Computed values

transition-state theory on r²SCAN+rVV10 gives the reaction MoCl5 → MoCl4* + Cl* at a full inhibitor layer of butanal (bound by butanal → C4H7O* + ½ H2; 5.9 per nm²), less one molecule per cell, on bare Mo(110) (1.54 nm² cell, gas at 10 Pa) (remark: not checked against measurements; each molecule is taken to wait as the bound ion; from a constrained structure, not a true saddle; other bonds change too; the inhibitors move aside, over an unknown barrier; the top may be a constrained point on the way into the layer; with estimated vibrations) a common logarithm of the rate coefficient for the reverse process (per second) at 400 °C of -0.7.
r²SCAN+rVV10 gives the reaction Si (adatom) + Ga (top layer) → Si (top layer) + Ga (adatom) (an adatom's exchange into the top layer) on clean (10-10) surface of GaN (1.32 nm² slab cell) an E_ZPE(TS) − E_ZPE(initial state) of 0.00 eV and a change in zero-point energy on reaction of 0.03 eV.
scalar-relativistic MP2 predicts that the Ca–Hf pair (neutral atoms, isolated) (lowest state found, referenced to the free atoms) (remark: not checked against measurements; lacks spin-orbit coupling, which matters here) has an energy relative to the separated atoms at R = 2.8 Å of 0.519 eV.
r²SCAN-D4//ωB97X-D3(BJ) gives H⁺ fragment ion production via e⁻ + PH2Br → PHBr + H⁺ + 2e⁻ in the gas phase (remark: not checked against measurements) a thermochemical threshold at 0 K of 16.71 eV.
r²SCAN+rVV10 predicts that polar o-Hf0.5Zr0.5O2 with 3.12% of the cations replaced by Mg and 1.56% of the O sites left vacant as compensation ((111) film, biaxial strain ε = -1%, one quasi-random cation arrangement in a Zr16Hf15MgO63 cell) (remark: not checked against measurements) has a mean strain-clamped static permittivity, electronic plus ionic of 22.3, a film k value (static, out-of-plane, fixed strain) of 23.2, an average high-frequency dielectric constant ε∞ of 4.83, an εaa(0) at fixed strain, a being the long axis of 19.3, a constant-strain static dielectric constant, b-axis component of 23.5 and an ε33^S (static, polar axis c) of 24.1.
r²SCAN+rVV10 gives a loss peak (mostly the Si-H stretch of SiH bonded to three Si) in the infrared difference spectrum (after less before, reacting groups only, field normal to the surface, 20 cm-1 line width) of the step SiH3* → SiH* + H2(g) (at two bonded surface atoms (Si-SiH3 and Si-H)) on H-terminated Si(110) (apart from the reaction site) (lateral cell size 1.3 nm²) (remark: not checked against measurements; this method's intensities are noisy on Si and Ge, and weak ones by twofold or more; the product may have lower forms) an infrared (IR) absorption intensity lost per simulation cell, as for one line of the same height of 7.0 km/mol.
HSE06 (relaxed in HSE06) predicts that the N_O defect in a-In-Ga-Zn-O with a cation ratio of In:Ga:Zn = 3:1:2 (where the removed O had bonds to Ga (1.88 Å), Zn (1.98 Å) and In (2.11 and 2.27 Å)) (remark: a learned potential made the glass; not checked against measurements, and a related check on crystals missed; one site in one model; may include the glass's own relaxation; a lower form of another sort isn't counted) has an effective correlation energy U_eff of -0.96 eV.
DFT-LDA predicts that wurtzite Al0.75Sc0.25N with C on 2.08% of the anion sites and O on 2.08% of the anion sites (stress-free, one quasi-random Al36Sc12CN46O cell) (remark: not checked against measurements) has a cell length a of 3.212 angstrom and a cell parameter c of 4.911 angstrom.
r²SCAN+rVV10 gives the reaction B-N + H2 → B-H + H-N of one molecule with one B-N bond in trigonally bonded (sp²) a-BN (product of attack at the B of one BN3 unit, on a typical 1.46 Å bond whose leaving N was shared by 3 B at 119° and 129° to it) (remark: the glass is a bond-switching model; the attacked bond doesn't fully break) a r(B_attacked–N_leaving) of 1.68 angstrom, a d(B–H) between the attacked atom and the attacking atom from the molecule of 1.23 angstrom, a d(H_attacking–H_transferred) of 2.14 angstrom and a N(leaving)–H(transferred) distance of 1.03 angstrom.
LAK ΔSCF on r²SCAN geometries gives a Zn atom (with a share of the trapped electrons; neighbours O at 1.94, 1.99 and 1.99 Å; nearest metal In at 2.58 Å; 2.2 Å from the defect) at an O vacancy holding one H (charge -1; as H on metal; the missing O was bonded to 1 In and 3 Zn; nearest metals In at 1.4 Å, Zn at 2.2 Å, Zn at 2.4 Å, Zn at 3.0 Å and In at 3.2 Å) in amorphous InGaZnO4 (remark: not checked against measurements; a learned potential made the glass; metals trap two of the electrons, and in HSE06 such forms are almost never as stable as charge +1; includes a lasting rearrangement of the glass; without the cell's charged background, about 0.2 eV higher per unit of positive charge) a Zn 2p binding energy relative to the average for zinc in the defect-free film of -0.65 eV.
one-shot HSE06 on r²SCAN+rVV10 orbitals and geometries predicts that an M-phase (P21/c) HfO2 (111) film with 2 layers of metal ions and vacuum on both sides (double-sided H2O adsorption, 4 per side per 49 Å² cell) (remark: not checked against measurements; sensitive to the arrangement of H) has an ionization energy shift with respect to the bare film (referenced to the bulk band edge, average of both faces) of -0.95 eV.
DD-r²SCAN gives F on N's site next to Li on Ga's site in wurtzite GaN in P63mc (in its lowest form at each charge) (remark: not checked against measurements) a lowest eigenvalue of the elastic dipole tensor in charge state 0 (positive for lattice expansion) of 4.1 eV, a P2 (q = 0), elastic dipole tensor eigenvalue with P1 ≤ P2 ≤ P3 (positive for expansion) of 5.2 eV and an elastic dipole tensor, max. principal value (q = 0, > 0 for expansion) of 5.3 eV.
HSE06 hybrid DFT predicts that a selenium-on-oxygen substitution in c-indium oxide (using elemental reference phases for the atomic chemical potentials) (remark: an unsure finite-size correction; not checked against measurements) has a formation energy in the +6 charge state with the Fermi level at the valence band maximum of -2.67 eV.
ωB97M-V//ωB97X-D3(BJ) gives gaseous SF2Br⁻ (anion of: bromodifluorosulfur) a spin degeneracy of the electronic ground state of 1.
r²SCAN on r²SCAN+rVV10 geometries predicts that a Pt atom (in C8H13Pt; bonded to 7 C, and to 2 Ru of the surface) of the adsorbed product of the step Pt(MeCp)Me3 → Pt(MeCp)Me2* + Me* on Ru(0001) with a quarter monolayer of atomic oxygen adsorbed at hcp hollows in a (2×2) arrangement (0.99 nm⁻² coverage) (remark: the product may have lower forms) has a Q_Bader of Pt (ground state) of 0.24 e, a final-state partial charge on Pt from Bader analysis, including the charge of the core hole of 0.26 e and an adsorbate's uptake of Bader electrons in response to core ionisation (overstates the charge transfer) of 0.84.
HSE06 on r²SCAN geometries (VASP) gives P-site Ge at the (111) ISF in cubic aluminum phosphide in F-43m (charge state -1, relative to its bulk site on the lower-energy side of the polar fault) (remark: not checked against measurements; uncertain by about 0.005 eV from the potential step across the fault) a site energy at 0.4 Å from the fault center toward the anion face (hexagonal stacking) of 0.009 eV, a site energy at 2.8 Å from the fault center toward the cation face (hexagonal stacking) of 0.048 eV and an E_site (cubic stacking, 3.6 Å from the fault midplane toward the anion face) of -0.011 eV.
r²SCAN ΔSCF on r²SCAN+rVV10 geometries gives an O atom (bonded to H and O; donating an H bond to O) of intact adsorbed H2O2 on dehydrated amorphous SiO2 surface exposing strained silicon atoms and bearing 1.4 free OH groups per square nanometer (0.69 nm⁻² coverage) (remark: its lab check passed, but had no case like this; one small patch, and a learned potential made the glass; the surface is metastable, as it has a lower form; less sure, as electrons probably drifted into a level that the hole pulls down) an O 1s BE (vs. E_vac of the adsorbate-free surface, one-point calibration to experiment) of 540.12 eV, an O 1s BE shift from the substrate signal of 1.95 eV and a final-state contribution to the O 1s core-level shift relative to the substrate peak of 0.01 eV.
r²SCAN+rVV10//PBE0-D3(BJ) gives the gas-phase reaction MoOBr2 → MoBr2 + O (remark: not checked against measurements) a ΔHr(T = 298 K) of 660.7 kJ mol⁻¹.
scalar-relativistic ωB97M-V predicts that the Rb–I pair (neutral atoms, isolated) (vs. Ecm, classical scattering on the repulsive part of V(r), lowest state found) (remark: not checked against measurements) has a momentum-transport cross section for collisions at 100 eV of 5.90 Å², a momentum-transport cross section for collisions at 300 eV of 3.52 Å², a momentum-transport cross section for collisions at 1000 eV of 1.88 Å² and a momentum-transport cross section for collisions at 3000 eV of 0.983 Å².
HSE06 hybrid DFT predicts that diffusion of interstitial hydrogen in cadmium telluride (path: the lowest for long-range travel, charge +1) (remark: not checked against measurements) has a migration barrier of 0.64 eV, a migration volume (positive if pressure raises the barrier) of -11.7 Å3, a dE_m/dε for in-plane biaxial strain, (001) plane (ε > 0 in tension, min. over orientations) of 2 meV/%, a strain derivative of the migration barrier for biaxial strain in the (001) plane (tensile positive), maximum over orientations of 56 meV/%, a lowest (signed) strain coefficient of the migration energy among orientations, under uniaxial tension along [110] of 1 meV/% and a maximum strain derivative of the migration barrier over orientations, uniaxial stress along [110] (tensile strain positive) of 54 meV/%.
PBEsol on r²SCAN+rVV10 geometries predicts that rutile TiO2 with 2 Sc for Ti and 1 O vacancy in 8 formula units (lowest arrangement found, (110) film at +2% biaxial strain, space group Imm2, the ideal rutile cell's axes a ≤ b) (remark: not checked against measurements; for one orientation of the dopants) has an average BEC of O along a of -2.74 e, a mean Born charge of oxygen in the b direction of -2.74 e and an average Born effective charge of O along the c axis of -3.16 e.
r²SCAN+rVV10 predicts that (dimethylamino)trimethylsilane adsorbed on native oxide of tungsten, modeled as amorphous WO3 with 4.1 OH per nm² (lateral cell area: 1.46 nm²) (remark: one patch of a glass that a learned potential made) has a shortest distance from the molecule's N to the surface's W of 2.44 angstrom, a largest relative Si–N bond length change (elongation) in the adsorbed molecule of 6 % and a q_Bader of the adsorbed molecule of 0.18 e.
r²SCAN+rVV10 gives tricarbonyl(2,3-dimethylbutadiene)ruthenium adsorbed on bare θ-TaN(0001), ending in Ta (non-dissociative adsorption, θ = 1.12 nm⁻²) (remark: this method missed its lab check; the surface is metastable, as it has a lower form) an electronic adsorption energy ΔE_ads, exothermic negative of -8.23 eV.
r2SCAN meta-GGA gives carbon segregated at the Ru(0001)∥TiN(001) coincidence interface (areal solute density 1/1.01 nm⁻², commensurate 16:11 surface cells, θ = 4.3°, ε(TiN) = 3.1%, -0.2%) (remark: this method missed its lab check; an idealized interface, with no sites tried inside the TiN) a Rice-Wang strengthening energy per solute atom (positive = strengthening, negative = embrittling), solute remaining on the TiN surface of 1.42 eV and a solute-induced change in the work of separation per unit area, with the solute left on the TiN fracture surface of 0.22 J/m^2.
HSE06 + Boltzmann transport with a constant relaxation time predicts that tetragonal Sn2Rh in I4/mcm (r2SCAN-relaxed structure) (remark: the same calculation in r2SCAN missed its lab check on Hall coefficients for a constant mean free path) has a low-field ordinary Hall constant at 295 K for a field applied along the a direction (positive if hole-like) of 3.80 ×10⁻¹⁰ m³/C, a low-field ordinary RH (295 K, H ∥ c) of 0.934 ×10⁻¹⁰ m³/C and an ordinary RH at 295 K (low-field limit, directional average, negative if electron-like) of 2.84 ×10⁻¹⁰ m³/C.
HSE06 on r²SCAN+rVV10 geometries gives Ta/N co-substituted tetragonal ZrO2 of space group P42/nmc, with Ta on 3.12% of cation sites and N on 1.56% of anion sites (zero external stress, random alloy modelled by one Zr31TaO63N SQS) (remark: not checked against measurements) a highest occupied energy level vs. that of the polar Pca2_1 polymorph, aligned on the anions of -0.07 eV and a conduction-band-minimum shift from the polar Pca21 phase's value, anion-aligned of 0.11 eV.
r2SCAN meta-GGA gives an O atom (bonded to 1 Ga and 3 Zn; 3.82 Å from the defect) at an O vacancy holding two H (charge +2; as one H on metal and a hydroxyl; the missing O was bonded to 1 In, 1 Ga and 1 Zn; nearest metals Ga at 1.8 Å, Zn at 2.1 Å, In at 2.1 Å, Ga at 3.0 Å and Zn at 3.6 Å) in amorphous In-Ga-Zn-O (In:Ga:Zn = 2:1:1) (remark: not checked against measurements; a learned potential made the glass; includes a lasting rearrangement of the glass; without the cell's charged background, about 0.2 eV higher per unit of positive charge; with the core hole its sign may differ) an O 1s XPS binding energy shift (initial-state approximation) referenced to the mean of all O sites in the defect-free film of 0.55 eV and an O 1s BE shift (initial state only, same atom, defective minus pristine) of 0.06 eV.
optB88-vdW//rev-vdW-DF2 predicts that the reaction Ir(C2H4)2Cp(g) + 9 (CH3)2NNH2(g) → Ir(s) + 9 CH3NCH2(g) + 9 HCN(g) + 31/2 H2(g) (remark: this method missed its lab check, putting depositions too far uphill) has a ΔE_rxn (electronic) of 14.16 eV, a thermodynamic driving force as ΔG of reaction at 200 °C, each gas at 1 bar of -6.47 eV, a thermodynamic driving force as ΔG of reaction at 300 °C, each gas at 1 bar of -9.85 eV and a thermodynamic driving force as ΔG of reaction at 400 °C, each gas at 1 bar of -13.28 eV.
DD-PBE0 on r²SCAN geometries gives an extra Co atom in hydrogenated amorphous silicon carbide (SiC:H) with 42% H (mean over cells' lowest sites) (remark: not checked against measurements; the glass is a bond-switching model) a (0/-1) acceptor level above the valence band of 2.80 eV.
r²SCAN+rVV10 gives Zn/Hf co-substituted wurtzite AlN with cation-site fractions of 16.7% Zn and 16.7% Hf ((0001) film, biaxial strain ε = +2%, one quasi-random cation arrangement in an Al32Zn8Hf8N48 cell) a density of 5.233 g cm⁻³, an effective polar-mode frequency perpendicular to the c-axis of 567 cm-1 and an effective polar optical phonon frequency parallel to the c axis of 452 cm-1.
ωB97X-D3(BJ) predicts that gaseous BOCl (name: chlorooxoboron) has a boron–oxygen distance of 1.205 angstrom, a boron–chlorine distance of 1.687 angstrom and a Cl-B-O bond angle of 180 degrees.
ωB97M-V//ωB97X-D3(BJ) gives SiH(NH2)⁻(g) → SiH(g) + NH2⁻(g) (remark: not checked against measurements; more diffuse functions might bind the anion more; the ion is at best metastable) an energy change on dissociation at 0 K of 3.75 eV.